Calculated properties

At the RPBE on rescaled r²SCAN geometries level, interstitial hydrogen (H(i)) in titanium nitride (TiN) (Fm-3m, No. 225) (H at its most stable position, relative to H2 gas) (remark: not checked against measurements) shows a solution energy without ZPE correction of 2.45 eV and a solution energy E_sol with r²SCAN ZPE of 2.56 eV.